Bi3SbS8 in No. 8
functional: LDA
remark: doubtful: it includes the strain energy of another functional's geometry
energy of mixing from BiS2 and SbS2 in the C2/m structure: 2.065 meV/atom

BiSbS4 in No. 8
functional: MACE-MPA-0 (machine-learned potential)
remark: doubtful: it includes the strain energy of another functional's geometry
energy of mixing from BiS2 and SbS2 in the C2/m structure: 7.259 meV/atom